Calculated properties

[HSE06+SOC] Mg3WO6 in R-3, holes (remark: The holes are so heavy that they may hop rather than move in bands, which the calculation assumes): Seebeck coefficient (1e+18 cm⁻³ doping, 600 K) = 814 μV/K, Seebeck coefficient (1e+19 cm⁻³ doping, 600 K) = 615 μV/K, Seebeck coefficient (1e+20 cm⁻³ doping, 600 K) = 416 μV/K, Seebeck coefficient (1e+21 cm⁻³ doping, 600 K) = 214 μV/K
[HSE06+SOC] ordered Mg0.75Zn0.25S in P-43m, holes in the valence band: Seebeck coefficient (1e+18 cm⁻³ doping, 600 K) = 760 μV/K, Seebeck coefficient (1e+19 cm⁻³ doping, 600 K) = 562 μV/K, Seebeck coefficient (1e+20 cm⁻³ doping, 600 K) = 366 μV/K, Seebeck coefficient (1e+21 cm⁻³ doping, 600 K) = 182 μV/K
[HSE06+SOC] SrGaAlS4 in P4/nbm, electron transport: Seebeck coefficient (1e+18 cm⁻³ doping, 600 K) = -470 μV/K, Seebeck coefficient (1e+19 cm⁻³ doping, 600 K) = -276 μV/K, Seebeck coefficient (1e+20 cm⁻³ doping, 600 K) = -111 μV/K
[r2SCAN+SOC] Lu2Ge2O7 in C2/m, holes (remark: The holes are so heavy that they may hop rather than move in bands, which the calculation assumes): Seebeck coefficient (1e+18 cm⁻³ doping, 600 K) = 815 μV/K, Seebeck coefficient (1e+19 cm⁻³ doping, 600 K) = 616 μV/K, Seebeck coefficient (1e+20 cm⁻³ doping, 600 K) = 418 μV/K, Seebeck coefficient (1e+21 cm⁻³ doping, 600 K) = 221 μV/K
[r2SCAN+SOC] CH4N3Rb in Pnma, electrons: Seebeck coefficient (1e+18 cm⁻³ doping, 600 K) = -745 μV/K, Seebeck coefficient (1e+19 cm⁻³ doping, 600 K) = -547 μV/K, Seebeck coefficient (1e+20 cm⁻³ doping, 600 K) = -348 μV/K, Seebeck coefficient (1e+21 cm⁻³ doping, 600 K) = -152 μV/K
[r2SCAN+SOC] ordered In0.5Al0.5P in P-4m2, holes in the valence band: Seebeck coefficient (1e+18 cm⁻³ doping, 600 K) = 607 μV/K, Seebeck coefficient (1e+19 cm⁻³ doping, 600 K) = 410 μV/K, Seebeck coefficient (1e+20 cm⁻³ doping, 600 K) = 226 μV/K, Seebeck coefficient (1e+21 cm⁻³ doping, 600 K) = 100 μV/K
[HSE06+SOC] BiTeCl in P6_3mc, holes in the valence band: Seebeck coefficient (1e+18 cm⁻³ doping, 600 K) = 484 μV/K, Seebeck coefficient (1e+19 cm⁻³ doping, 600 K) = 290 μV/K, Seebeck coefficient (1e+20 cm⁻³ doping, 600 K) = 130 μV/K, Seebeck coefficient (1e+21 cm⁻³ doping, 600 K) = 68 μV/K
[r2SCAN+SOC] MgZn3O4 in Pmn21, holes: Seebeck coefficient (1e+18 cm⁻³ doping, 600 K) = 783 μV/K, Seebeck coefficient (1e+19 cm⁻³ doping, 600 K) = 585 μV/K, Seebeck coefficient (1e+20 cm⁻³ doping, 600 K) = 388 μV/K, Seebeck coefficient (1e+21 cm⁻³ doping, 600 K) = 200 μV/K
[r2SCAN+SOC] Mg2ZnSeS2 in Cmc2_1, electron transport: Seebeck coefficient (1e+18 cm⁻³ doping, 600 K) = -399 μV/K, Seebeck coefficient (1e+19 cm⁻³ doping, 600 K) = -209 μV/K, Seebeck coefficient (1e+20 cm⁻³ doping, 600 K) = -68 μV/K
[HSE06+SOC] KLiYF5 in P2_1/c, electron transport: Seebeck coefficient (1e+18 cm⁻³ doping, 600 K) = -525 μV/K, Seebeck coefficient (1e+19 cm⁻³ doping, 600 K) = -328 μV/K, Seebeck coefficient (1e+20 cm⁻³ doping, 600 K) = -149 μV/K
[HSE06+SOC] Sc2O2S in P-3m1, electron transport: Seebeck coefficient (1e+18 cm⁻³ doping, 600 K) = -608 μV/K, Seebeck coefficient (1e+19 cm⁻³ doping, 600 K) = -411 μV/K, Seebeck coefficient (1e+20 cm⁻³ doping, 600 K) = -220 μV/K, Seebeck coefficient (1e+21 cm⁻³ doping, 600 K) = -74 μV/K
[HSE06+SOC] AgHg2AlS4 in I-42m, holes in the valence band: Seebeck coefficient (1e+18 cm⁻³ doping, 600 K) = 777 μV/K, Seebeck coefficient (1e+19 cm⁻³ doping, 600 K) = 579 μV/K, Seebeck coefficient (1e+20 cm⁻³ doping, 600 K) = 381 μV/K, Seebeck coefficient (1e+21 cm⁻³ doping, 600 K) = 186 μV/K